1. Cu(111) (clean surface), reaction tBuCOOH → C5H9O2* + H* (by C-H scission; tBuCOOH = pivalic acid), surface cell area 0.88 nm²: r²SCAN+rVV10 (remark: not checked against measurements) reaction energy (from the separated reactants to the adsorbed products, with the surface annealed) -0.01 eV
2. oxygen vacancy with incorporated fluorine near the interface between amorphous HfO2 and the amorphous InGaZnO4 beneath it, 1.0 Å deep in a-InGaZnO4, measured from interface 1: TASK (remark: one site in one model; shallow levels aren't counted; includes a wider rearrangement of the stack) stable charge across the gap of amorphous InGaZnO4 1 e
3. Cl-decorated Σ11 (113)[1-10] STGB of FCC Rh, occupying Rh lattice sites, 2.78 solutes per nm²: LAK + Landauer transport (remark: the same calculation in r2SCAN missed its lab check on pure metals' clean boundaries) specific resistance added to the clean boundary's 0.137 fΩ m², specific resistance 0.323 fΩ m², mean electron reflection probability 43.6 %, Landauer conductance per area 1.347 ×10¹⁵ S/m²
4. one Rh atom on free-standing nanoporous graphene with a H-terminated one-ring pore (6 C atoms removed, 6 rim atoms each bonded to one H): rev-vdW-DF2 on r²SCAN+rVV10 geometries (remark: not checked against measurements) barrier to pass through the sheet from where it lands 0.84 eV
5. alpha-quartz SiO2, point defect B(i), charge +2, spin 1/2, about C1 symmetry, nucleus: Si with 4 O at 1.56 to 1.71 Å and 1 B at 2.33 Å, 2.33 Å from the atom with the most spin: DD-PBE0 on HSE06 geometries (remark: this charge is never the stable one) net spin on the atom (in its Voronoi cell) 0.003 electrons
6. p(2×2)-O/Ir(111) (0.25 ML, fcc hollow), I atom (bonded to Hf, and to 3 Ir of the surface) of intact adsorbed HfI4, adsorbed at a surface density of 0.98 × 10¹⁴ per cm²: r²SCAN ΔSCF on r²SCAN+rVV10 geometries (remark: its lab check passed, but had no case like this; partly dissociated, with a bond stretched by over 18%; at best metastable, as a reacted form is lower; a bond of the surface opens) core-level I 3d5/2 binding energy (from the Fermi level, calibrated to one measured line) 619.68 eV
7. gas-phase reaction Hf(NEtMe)4 → HfH(NEtMe)3 + MeN=CHMe: ωB97M-V//PBE0-D3(BJ) (remark: not checked against measurements; the saddle lies below the separated products) activation enthalpy at 298 K (one step) 160.2 kJ/mol, Gibbs energy of activation at 298 K and 1 bar (one step) 164 kJ/mol, Gibbs energy of activation at 500 K and 1 bar (one step) 165 kJ/mol, Gibbs energy of activation at 700 K and 1 bar (one step) 166 kJ/mol
8. ZnInGaO4 (R3m, No. 160), point defect Cr(In), ordered model, q = 0, 3 unpaired e⁻, defect density 1e20 cm⁻³, orientational average: r²SCAN + T-matrix and Boltzmann transport (remark: this method missed its lab check; leaves out scattering by the defect's spin or reorientation; the real, disordered material conducts heat much less well; probably a little high, from the phonon mesh) reduction of the lattice thermal conductivity at 300 K 6.0 %, added thermal resistivity at 300 K 2.6 m K/kW
9. W(110) (clean surface), reaction Ta(NtBu)(NMe2)3 → C10H26N4Ta* + H* (by C-H scission; Ta(NtBu)(NMe2)3 = (tert-butylimido)tris(dimethylamido)tantalum) at a full inhibitor layer of (dimethylamino)trimethylsilane (bound by SiMe3(NMe2) → SiC5H14N* + ½ H2; 2.0 per nm²), surface cell area 1.48 nm²: r²SCAN+rVV10 (remark: the inhibitors move aside, over an unknown barrier) reacting C-H distance at the transition state 1.40 Å, reacting H-W distance at the transition state 1.81 Å, reacting C-W distance at the transition state 2.57 Å
10. amorphous indium zinc oxide with an atomic In:Zn ratio of 1:1, In atom (bonded to 4 O at 2.04 to 2.21 Å), quenched, defect-free, sample ID 1: LAK on r²SCAN geometries (remark: such values missed their lab check, which had only other elements; a learned potential made the glass) quadrupole coupling C_Q of ¹¹⁵In -302 MHz
11. Cl-covered Si(001)-2×1, strained by −1.5% in its plane, reaction SiH4(g) + Cl* → H* + SiH3Cl(g) (exchange with a surface group; the two bonds swap partners) at a surface Si atom, 2.29 nm² supercell: RPBE//r²SCAN+rVV10 (remark: not checked against measurements; includes a rearrangement after desorption) desorption energy of the gaseous product -1.16 eV
12. cation-codoped polar orthorhombic HfO2 containing In (6.25% of cation sites) and Nb (6.25% of cation sites), zero stress, single Hf28In2Nb2O64 SQS, lowest-energy unconstrained switching path found, 32 f.u. reversed: DFT-LDA (remark: not checked against measurements) switching barrier 49.5 meV per formula unit
13. otherwise H-terminated Si0.75Ge0.25(001)-(2×1), reaction Si2H6(g) → SiH3* + SiH3* (dissociative adsorption) at the two atoms of one dimer (bare Si and bare Si), 2.41 nm² supercell: r²SCAN+rVV10 (remark: one random arrangement of the alloy) Si-Si distance at the transition state (a bond that the reaction forms, shorter of two) 2.83 Å, Si-Si distance at the transition state (a bond that the reaction forms, longer of two) 3.30 Å, Si-Si distance at the transition state (a bond that the reaction breaks) 2.45 Å, lower bound on the transition state's imaginary frequency 125 cm-1
14. SiH2I2 adsorbate on a bare β-Ga2O3(010) slab, adsorbed as the whole molecule, 0.73 per square nanometre: r²SCAN+rVV10 (remark: partly dissociated, with a bond stretched by over 18%; the surface is metastable, as it has a lower form; at best metastable, as a reacted form is lower in r2SCAN+rVV10) net Bader charge on the adsorbate 0.54 e, vacuum level shift on adsorption -0.12 eV
15. aniline adsorbed on bare β-Si3N4(0001), adsorbed as the whole molecule, 0.67 per square nanometre: RPBE-D3//r²SCAN+rVV10 (remark: not checked against measurements; the surface is metastable, as it has a lower form) adsorption energy (negative if bound) -3.33 eV
16. amorphous HfO2, reaction Hf-O + CH3OH → Hf-OCH3 + H-O of one molecule with one Hf-O bond, lowest found in a search over such bonds: rev-vdW-DF2 on r²SCAN+rVV10 geometries (remark: the same calculation in r2SCAN+rVV10 missed its lab check on reaction energies; a learned potential made the glass; the search is unsure in glasses with a metal; the attacked bond doesn't fully break) reaction energy (from the free gas and the empty glass, negative if favourable) 0.04 eV
17. gas-phase dissociative ionization e⁻ + SiHMe(OEt) → SiMe(OEt) + H⁺ + 2 e⁻: CCSD(T)//ωB97X-D3(BJ) (remark: not checked against measurements) thermochemical threshold energy at 0 K 15.84 eV
18. Ru(cyclo[CCHCHCHCH])Cp adsorbed on Ru/Si-terminated CsCl-type RuSi(110): rev-vdW-DF2 net Bader charge on the adsorbate -0.42 e, work function change on adsorption (one adsorbate per 1.7 nm²) -0.71 eV, highest harmonic wavenumber of the adsorbate 3158 cm-1
19. α-Al2O3 (R-3c, No. 167), point defect As(O), charge -1, atom: O with 4 Al at 1.78 to 2.20 Å, 2.8 Å from the defect: PBEsol ΔSCF on r²SCAN geometries (remark: such values missed their lab check) core-level O 1s binding-energy shift (relative to the perfect crystal) -1.15 eV
20. oxidation of the Si–Ge bond in the SiGe cluster model SiH(OH)2-GeH3 by HO2⁻ in water, 3 additional explicit water molecules, 1 M etchant, stepwise oxidation: ωB97M-V/SMD//B3LYP-D4 (remark: this method missed its lab check; ωB97M-V's barriers for Ge and SiGe are far above those from measured etch rates) Gibbs energy barrier at 25 °C (largest rise from the reactants or any minimum reached first) 29.5 kJ/mol, log10 of the Eyring rate per bond in s⁻¹ (25 °C, 1 mol/L of etchant) 7.6, log10 of the second-order Eyring rate constant per bond in L mol⁻¹ s⁻¹ (25 °C, dilute limit) 9.9
21. clean TiN(100) surface, reaction [C2H3O2]* + Mo(C6H6)2 → [C2H3O2]Mo(C6H6)* + C6H6 at a full inhibitor layer of acetic acid (bound by AcOH → C2H3O2* + ½ H2; 5.6 per nm²), surface cell area 1.78 nm²: r²SCAN+rVV10 (remark: not checked against measurements; from a constrained structure, not a true saddle) activation barrier (from the adsorbed state) 3.72 eV
22. perovskite LaScO3, (001) film at -2% biaxial strain, space group P21/m: r²SCAN+rVV10 (remark: not checked against measurements) mean bond length of La 2.506 Å, shortest bond of La 2.358 Å, effective coordination number of La 6.7, largest displacement of La from its ideal site 0.26 Å, mean bond length of Sc 2.080 Å, shortest bond of Sc 2.054 Å
23. wurtzite AlN with Zn on 25% of the cation sites and Hf on 25% of the cation sites, stress-free, one quasi-random Al24Zn12Hf12N48 cell, uniform polarization reversal through the layered hexagonal structure: DFT (PBEsol) (remark: not checked against measurements) switching barrier 90.1 meV per formula unit, energy of the reversed state relative to the start, with the dopants left in place -6.8 meV per formula unit, spontaneous polarization (half the charge switched along c) 109.4 μC/cm²
24. near-interface Ga dangling bond with three N back-bonds at SiO2 on both polar faces of GaN, 0.7 Å into the GaN from interface 1, the Ga face, (0001), of GaN against SiO2, total charge 0, reaction: among the atoms of Ga• + HF, a step that breaks Ga-O, Ga-F, Ga-O and O-H and forms Ga-F and H-H: r²SCAN+rVV10 (remark: one path at one site in one model; a more direct path may be much lower; may include a change elsewhere in the stack; more than one step, with one saddle converged; not checked against measurements) energy of the transition state relative to the neutral dangling bond alone and HF in the gas -0.15 eV
25. 4L WS2 with the stacking sequence AbA-CaC-AcA-CaC, sites labeled bottom to top, uppercase for anions and lowercase for cations: rev-vdW-DF2 with spin-orbit coupling (remark: not checked against measurements) mean electrostatic potential at layer 2's atoms minus layer 1's (from the bottom) 67.7 mV, mean electrostatic potential at layer 3's atoms minus layer 2's (from the bottom) -0.2 mV, mean electrostatic potential at layer 4's atoms minus layer 3's (from the bottom) -8.1 mV
26. In2O3 in the amorphous phase, O atom (bonded to 4 In at 2.05 to 2.24 Å), quenched, defect-free, sample ID 2: r2SCAN meta-GGA (remark: such values missed their lab check; a learned potential made the glass) quadrupole coupling C_Q of ¹⁷O -1.98 MHz, field-gradient asymmetry η 0.48
27. MoP (P-6m2, No. 187), free-standing (0001) slab, 1.75 nm thick,, 11 atomic layers, Mo-terminated on both sides, ordered O adlayer of 5.5 atoms/nm² on the top surface, T = 300 K, transport along [11-20]: RPBE on rescaled r²SCAN geometries (remark: not checked against measurements) ballistic conductance per width 11.8 G₀/nm, ballistic conductance per cross-sectional area 0.518 ×10¹⁵ S/m², ratio to the bulk's ballistic conductance per area 0.858, ratio to the bulk's conductivity (at the same constant relaxation time) 0.544, ratio to the clean film's ballistic conductance (along the same crystal direction) 0.870
28. reaction 6 Al(CH3CH(CH2)CH3)3(g) + Ru(tmm)(CO)3(g) → RuAl6(s) + 7 CH3CH(CH3)CH3(g) + 12 CH3C(CH2)CH3(g) + 3 CO(g) + H2(g), tmm: trimethylenemethane: CCSD(T) with measured sublimation enthalpies and rev-vdW-DF2's formation energy of the solid reaction enthalpy at 298 K 0.84 eV
29. Al(N(CH3)2)2I* → Al(N(CH3)2)I* + N(CH3)2* on the Al-terminated Al3Ta(110) surface: harmonic transition-state theory on optB88-vdW//rev-vdW-DF2 (remark: the same calculation in rev-vdW-DF2 missed its lab check on barriers) log10 of the forward rate constant in s⁻¹ (200 °C) 3.1, log10 of the forward rate constant in s⁻¹ (300 °C) 4.9, log10 of the forward rate constant in s⁻¹ (400 °C) 6.2, log10 of the backward rate constant in s⁻¹ (300 °C, per site at unit coverages) 7.1, log10 of the reaction probability per collision from the gas (300 °C) 0.0
30. gaseous SiH2(py), name: dihydrido(pyridine)silicon: ωB97X-D3(BJ) Si-H distance (center to ligand) 1.523 Å, Si-N distance 1.971 Å, H-Si-H angle 95 degrees, H-Si-N angle 90 degrees
31. TaN(001)/amorphous HfO2/TaN(001) MIM structure: r2SCAN meta-GGA (remark: one small model of the interface) number of Bader electrons gained by the electrode per interface area -1.08 per nm²
32. ordered Hf0.5Zr0.5O2 (Pc, No. 7), (V(Zr)–H(i)) defect complex, polar orthorhombic phase, alternating Hf/Zr (001) layers, charge state -3: r2SCAN meta-GGA Bader charge of O (one atom 1.5 Å from the defect's centre) -1.38 e, Bader charge of O (one atom 2.2 Å from the defect's centre) -1.25 e, Bader charge of O (mean over 2 atoms 2.5 Å from the defect's centre) -1.27 e, Bader charge of O (one atom 2.6 Å from the defect's centre) -1.25 e, Bader charge of O (one atom 2.7 Å from the defect's centre) -1.29 e, Bader charge of O (one atom 2.9 Å from the defect's centre) -1.28 e